BaCd2V2O8 (I41/acd, tetragonal), elements: Cd and V
functional: r2SCAN+U
energy cost of the most favourable interchange of one cadmium atom and one vanadium atom: 4.13 eV